Simulation summary

AgAlCl4 (I-42m) was studied in r2SCAN+rVV10, where its volumetric mass density equals 3.02 g/cm^3 and its cohesive energy E_c equals 3.48 eV/atom. Within r2SCAN+D4, Ge2SeCl2 (P-3m1) is found to have a volumetric mass density of 3.96 g/cm^3 and an energy above the convex hull of competing phases of 116 meV atom⁻¹.